At the HSE06 level, the Y-Pd-In compound Y2Pd6In [P-3m1, trigonal] shows an isotropic shear modulus μ (Hill approximation) of 20.74 GPa, a Young's modulus E in the Hill approximation of 58.66 GPa, an elastic constant C11 of 176.6 GPa, an elastic constant C12 of 81.28 GPa, an elastic constant C13 of 95.52 GPa and an elastic constant C33 of 134.5 GPa.
According to PET-OMat-S (machine-learned potential), Mg3P2O8 [Cmce, orthorhombic] has an isotropic shear modulus μ (Hill approximation) of 78.47 GPa, a Young's modulus E in the Hill approximation of 194.4 GPa, a Poisson's ratio (Hill) of 0.239, a longitudinal sound speed in the polycrystalline material of 8.333 km s⁻¹, an aggregate shear-wave velocity VS of 4.881 km s⁻¹ and a Debye temperature from elastic wave velocities of 743.1 K.
According to PET-OMat-S (machine-learned potential), the Ti-Mn-Ag compound Ti8Mn3Ag [P4/mmm, tetragonal] has an isotropic shear modulus μ (Hill approximation) of 36.43 GPa, a Young's modulus E in the Hill approximation of 99.72 GPa, an elastic constant C11 of 239.5 GPa, an elastic constant C12 of 74.80 GPa, an elastic constant C13 of 87.07 GPa and an elastic constant C33 of 172.2 GPa.
At the rev-vdW-DF2 level, ZrSeS4 [P2/m, monoclinic] shows an isotropic shear modulus μ (Hill approximation) of 23.73 GPa, a Young's modulus E in the Hill approximation of 58.31 GPa and a Poisson's ratio (Hill) of 0.229.
At the PET-OMAD-S (machine-learned potential) level, the Al-Y-Ag compound AlYAg2 [Fm-3m, cubic] shows an isotropic shear modulus μ (Hill approximation) of 16.57 GPa, a Young's modulus E in the Hill approximation of 46.73 GPa, an elastic constant C11 of 103.5 GPa, an elastic constant C12 of 78.11 GPa, an elastic constant C44 of 19.82 GPa and a Poisson's ratio (Hill) of 0.410.
According to PET-OMat-S (machine-learned potential), TiIr7 [Fm-3m] has an isotropic shear modulus μ (Hill approximation) of 195.7 GPa, a Young's modulus E in the Hill approximation of 485.3 GPa, an elastic constant C11 of 504.3 GPa, an elastic constant C12 of 215.0 GPa, an elastic constant C44 of 239.5 GPa and a Poisson's ratio (Hill) of 0.240.
According to MACE-MPA-0 (machine-learned potential), Nb3GeO6 [P6322, hexagonal] has an isotropic shear modulus μ (Hill approximation) of 36.81 GPa, a Young's modulus E in the Hill approximation of 103.1 GPa, an elastic constant C11 of 348.8 GPa, an elastic constant C12 of 191.1 GPa, an elastic constant C13 of 76.04 GPa and an elastic constant C33 of 244.1 GPa.
At the MACE-MPA-0 (machine-learned potential) level, Mg3Zn4S5Se2 [R3m] shows an isotropic shear modulus μ (Hill approximation) of 22.52 GPa, a Young's modulus E in the Hill approximation of 59.66 GPa, an elastic constant C11 of 89.15 GPa, an elastic constant C12 of 43.57 GPa, an elastic constant C13 of 34.91 GPa and an elastic constant C33 of 106.0 GPa.
At the vdW-DF2 level, ordered Cd0.75Zn0.25S0.25Te0.25Se0.5 [Amm2, orthorhombic] shows an isotropic shear modulus μ (Hill approximation) of 13.20 GPa, a Young's modulus E in the Hill approximation of 35.37 GPa, a Poisson's ratio (Hill) of 0.340, a longitudinal sound speed in the polycrystalline material of 3.374 km s⁻¹, an aggregate shear-wave velocity VS of 1.660 km s⁻¹ and a Debye temperature from elastic wave velocities of 176.2 K.
At the MACE-MPA-0 (machine-learned potential) level, the Co-Ga compound Co4Ga [I4/m, tetragonal] shows an isotropic shear modulus μ (Hill approximation) of 69.88 GPa, a Young's modulus E in the Hill approximation of 184.6 GPa, an elastic constant C11 of 247.2 GPa, an elastic constant C12 of 122.4 GPa, an elastic constant C13 of 141.2 GPa and an elastic constant C33 of 240.9 GPa.
At the PET-OMat-S (machine-learned potential) level, Cu4Si [I4/m] shows an isotropic shear modulus μ (Hill approximation) of 40.89 GPa, a Young's modulus E in the Hill approximation of 111.7 GPa, an elastic constant C11 of 188.6 GPa, an elastic constant C12 of 113.7 GPa, an elastic constant C13 of 121.3 GPa and an elastic constant C33 of 165.2 GPa.
According to MACE-MPA-0 (machine-learned potential), Zr3PtPdNiGa3 [P-62m] has an isotropic shear modulus μ (Hill approximation) of 46.88 GPa, a Young's modulus E in the Hill approximation of 126.1 GPa, an elastic constant C11 of 207.6 GPa, an elastic constant C12 of 96.59 GPa, an elastic constant C13 of 121.0 GPa and an elastic constant C33 of 143.1 GPa.
At the MACE-MPA-0 (machine-learned potential) level, the Fe-Pt-Ni compound Fe2PtNi3 [R-3m, rhombohedral] shows an isotropic shear modulus μ (Hill approximation) of 73.09 GPa, a Young's modulus E in the Hill approximation of 195.0 GPa, an elastic constant C11 of 298.0 GPa, an elastic constant C12 of 149.5 GPa, an elastic constant C13 of 123.3 GPa and an elastic constant C33 of 373.7 GPa.
According to SevenNet-0 (machine-learned potential), MgRuCo2C [P4/mmm] has an isotropic shear modulus μ (Hill approximation) of 44.94 GPa, a Young's modulus E in the Hill approximation of 123.6 GPa, an elastic constant C11 of 239.8 GPa, an elastic constant C12 of 145.0 GPa, an elastic constant C13 of 99.50 GPa and an elastic constant C33 of 325.2 GPa.
At the SevenNet-0 (machine-learned potential) level, CaCoAgSi2 [I-4m2] shows an isotropic shear modulus μ (Hill approximation) of 25.73 GPa, a Young's modulus E in the Hill approximation of 70.33 GPa, an elastic constant C11 of 108.1 GPa, an elastic constant C12 of 68.14 GPa, an elastic constant C13 of 75.20 GPa and an elastic constant C33 of 155.5 GPa.
At the PBEsol level, Y3AsO6 [R-3, rhombohedral] shows an isotropic shear modulus μ (Hill approximation) of 58.29 GPa, a Young's modulus E in the Hill approximation of 154.6 GPa, an elastic constant C11 of 242.4 GPa, an elastic constant C12 of 96.54 GPa and an elastic constant C13 of 116.8 GPa.
According to PET-OMat-S (machine-learned potential), SrVF6 [Fm-3m] has an isotropic shear modulus μ (Hill approximation) of 18.20 GPa, a Young's modulus E in the Hill approximation of 48.59 GPa, an elastic constant C11 of 124.9 GPa, an elastic constant C12 of 11.00 GPa, an elastic constant C44 of 6.33 GPa and a Poisson's ratio (Hill) of 0.335.
According to PET-OMat-S (machine-learned potential), Mg4In2AsPN8 [Pm] has an isotropic shear modulus μ (Hill approximation) of 74.61 GPa, a Young's modulus E in the Hill approximation of 188.5 GPa, a Poisson's ratio (Hill) of 0.263, a longitudinal sound speed in the polycrystalline material of 7.222 km s⁻¹, an aggregate shear-wave velocity VS of 4.094 km s⁻¹ and a Debye temperature from elastic wave velocities of 580.9 K.
At the MACE-MPA-0 (machine-learned potential) level, Mg2AsBiO6 [R3, rhombohedral] (constrained to the Mg2ScBiO6 lattice) shows an isotropic shear modulus μ (Hill approximation) of 56.13 GPa, a Young's modulus E in the Hill approximation of 145.8 GPa, an elastic constant C11 of 219.6 GPa, an elastic constant C12 of 92.80 GPa, an elastic constant C13 of 72.02 GPa and an elastic constant C33 of 182.9 GPa.
At the MACE-MPA-0 (machine-learned potential) level, Ni4Ag5 [I4/mmm] shows an isotropic shear modulus μ (Hill approximation) of 44.20 GPa, a Young's modulus E in the Hill approximation of 117.2 GPa, an elastic constant C11 of 170.6 GPa, an elastic constant C12 of 58.34 GPa, an elastic constant C13 of 100.1 GPa and an elastic constant C33 of 157.2 GPa.
At the MACE-MPA-0 (machine-learned potential) level, zinc gallium tin oxide (ZnGa2SnO6) [R3, rhombohedral] shows an isotropic shear modulus μ (Hill approximation) of 65.85 GPa, a Young's modulus E in the Hill approximation of 175.3 GPa, an elastic constant C11 of 301.5 GPa, an elastic constant C12 of 151.4 GPa, an elastic constant C13 of 102.5 GPa and an elastic constant C33 of 258.1 GPa.
At the HSE06 level, potassium uranium fluoride (KUF6) [R-3, rhombohedral] (remark: doubtful) shows an isotropic shear modulus μ (Hill approximation) of 4.45 GPa, a Young's modulus E in the Hill approximation of 11.59 GPa, an elastic constant C11 of 24.39 GPa, an elastic constant C12 of 13.60 GPa, an elastic constant C13 of 3.34 GPa and an elastic constant C33 of 10.84 GPa.
At the PET-OMat-S (machine-learned potential) level, the Ni-Sn compound NiSn4 [P3121, trigonal] shows an isotropic shear modulus μ (Hill approximation) of 21.16 GPa, a Young's modulus E in the Hill approximation of 56.54 GPa, an elastic constant C11 of 81.21 GPa, an elastic constant C12 of 45.21 GPa, an elastic constant C13 of 41.79 GPa and an elastic constant C33 of 99.52 GPa.
At the PBEsol level, ordered KAl0.5In0.5Sb [Cm, monoclinic] shows an isotropic shear modulus μ (Hill approximation) of 8.81 GPa, a Young's modulus E in the Hill approximation of 23.43 GPa, a Poisson's ratio (Hill) of 0.330, a longitudinal sound speed in the polycrystalline material of 3.029 km s⁻¹ and an aggregate shear-wave velocity VS of 1.524 km s⁻¹.
At the GFN1-xTB (tight binding) level, Pb4ZnSeTe4 [I4/mmm] shows an isotropic shear modulus μ (Hill approximation) of 32.00 GPa, a Young's modulus E in the Hill approximation of 84.90 GPa, an elastic constant C11 of 122.1 GPa, an elastic constant C12 of 102.5 GPa, an elastic constant C13 of 33.20 GPa and an elastic constant C33 of 156.4 GPa.
At the SevenNet-0 (machine-learned potential) level, the Ir-Pt compound Ir2Pt7 [P-31m, trigonal] shows an isotropic shear modulus μ (Hill approximation) of 47.59 GPa, a Young's modulus E in the Hill approximation of 134.5 GPa, an elastic constant C11 of 340.6 GPa, an elastic constant C12 of 222.6 GPa, an elastic constant C13 of 210.5 GPa and an elastic constant C33 of 351.4 GPa.
At the MACE-MPA-0 (machine-learned potential) level, barium ruthenium mercury oxide (Ba2RuHgO6) [Fm-3m, cubic] shows an isotropic shear modulus μ (Hill approximation) of 31.03 GPa, a Young's modulus E in the Hill approximation of 84.73 GPa, an elastic constant C11 of 151.6 GPa, an elastic constant C12 of 81.21 GPa, an elastic constant C44 of 28.54 GPa and a Poisson's ratio (Hill) of 0.365.
At the HSEsol level, cesium cadmium fluoride (Cs2CdF4) [I4/mmm, tetragonal] (constrained to the Cs2MnF4 lattice) shows an isotropic shear modulus μ (Hill approximation) of 16.81 GPa, a Young's modulus E in the Hill approximation of 46.09 GPa, an elastic constant C11 of 115.6 GPa, an elastic constant C12 of 39.59 GPa, an elastic constant C13 of 35.70 GPa and an elastic constant C33 of 87.69 GPa.
According to PET-OMat-S (machine-learned potential), ordered TiNiGe0.25Si0.75 [Pm, monoclinic] has an isotropic shear modulus μ (Hill approximation) of 83.72 GPa, a Young's modulus E in the Hill approximation of 214.6 GPa, a Poisson's ratio (Hill) of 0.281, a longitudinal sound speed in the polycrystalline material of 6.756 km s⁻¹, an aggregate shear-wave velocity VS of 3.727 km s⁻¹ and a Debye temperature from elastic wave velocities of 520.7 K.
At the SevenNet-0+D3(BJ) (machine-learned potential) level, ordered Zr0.5Ti0.5NiSi [R3m, rhombohedral] (constrained to the ZrTiPt2Si2 lattice) shows an isotropic shear modulus μ (Hill approximation) of 33.29 GPa, a Young's modulus E in the Hill approximation of 87.22 GPa, an elastic constant C11 of 118.9 GPa, an elastic constant C12 of 47.93 GPa, an elastic constant C13 of 61.10 GPa and an elastic constant C33 of 110.6 GPa.
According to PET-MAD-S 1.6 (machine-learned potential), beryllium cadmium mercury sulfide (BeCdHgS3) [Cm, monoclinic] has an isotropic shear modulus μ (Hill approximation) of 25.43 GPa, a Young's modulus E in the Hill approximation of 67.83 GPa, a Poisson's ratio (Hill) of 0.334, a longitudinal sound speed in the polycrystalline material of 4.322 km s⁻¹, an aggregate shear-wave velocity VS of 2.159 km s⁻¹ and a Debye temperature from elastic wave velocities of 260.5 K.
According to SevenNet-l3i5 (machine-learned potential), Ti2PtNiCu2Al2 [P-4m2, tetragonal] has an isotropic shear modulus μ (Hill approximation) of 27.94 GPa, a Young's modulus E in the Hill approximation of 79.04 GPa, an elastic constant C11 of 209.3 GPa, an elastic constant C12 of 102.5 GPa, an elastic constant C13 of 149.9 GPa and an elastic constant C33 of 160.7 GPa.